Calculated properties

When Nb7Mo [I4/mmm, No. 139] is calculated with r²SCAN+SOC, the density of states within about 0.4 eV of the Fermi level is 1.245 states/eV per atom.

When the Sr2AuAl (11-20) surface [R3m, No. 160] (slab thickness = 9.0 Å) is calculated with r²SCAN+SOC, the work function is 2.96 eV.